Simulation summary

## Mg4Pd6SnPb (C2/m)
rev-vdW-DF2 results
remark: doubtful: it includes the strain energy of another functional's geometry
Mg2Pd3Sn–Mg2Pd3Pb mixing energy (P-3m1 endmembers as reference): -0.036 meV atom⁻¹